r2SCAN+rVV10 predicts that a surface N atom (bonded to 2 Si, and to W of the adsorbate; 0.2 Å below the adsorbate-free surface's top heavy atom) beside the adsorbed product of the step WF5* → WF4* + F* (earlier: WF6 dissociates at its bond to F) on bare β-Si3N4 (0001) surface (surface concentration Γ = 0.67 nm⁻²) (remark: the surface is metastable, as it has a lower form; the product may have lower forms) has a shortest bond length N-Si of 1.83 Å, a longest bond length N-Si of 1.94 Å and a bond length N-W (to the adsorbate) of 1.93 Å.